Computed values

DFT-r2SCAN predicts that an O atom (bonded to 2 In, 1 Ga and 1 Zn; 2.87 Å from the defect) at an O vacancy (charge +2; the missing O was bonded to 1 In, 1 Ga and 1 Zn; nearest metals Ga at 2.1 Å, In at 2.5 Å, Zn at 2.5 Å, In at 3.3 Å and Ga at 3.4 Å) in a-InGaZnO4 (low density, 4.75 g/cc) (remark: such values missed their lab check; a learned potential made the glass) has a ¹⁷O quadrupole coupling C_Q (eQV_zz/h) of 3.59 MHz and a η (EFG) of 0.54.

transition-state theory on HSE06-D3(BJ)//r2SCAN+rVV10 predicts that the etch step (*O)SiF3 + H2O(g) → *OH + SiF3(OH)(g) (H2O breaking the last Si-O back bond) on hydroxylated α-cristobalite SiO2(101) (4.9 OH/nm², single silanols) (cell area 1.63 nm²) (remark: r2SCAN+rVV10 missed its lab check on barriers) has a log₁₀ of the barrier-crossing rate (s⁻¹ per free site) from the gas phase at 25 °C and 1 Torr of -11.2, a log₁₀ of the barrier-crossing rate (s⁻¹ per free site) from the gas phase at 250 °C and 1 Torr of -5.9, a log₁₀ of the barrier-crossing rate (s⁻¹ per free site) from the gas phase at 600 °C and 1 Torr of -3.0, a log10 of the forward rate constant (s⁻¹) at 25 °C, starting from the adsorbed reactant of -8.2, a log10 of the forward rate constant (s⁻¹) at 250 °C, starting from the adsorbed reactant of 0.3 and a log10 of the forward rate constant (s⁻¹) at 600 °C, starting from the adsorbed reactant of 4.9.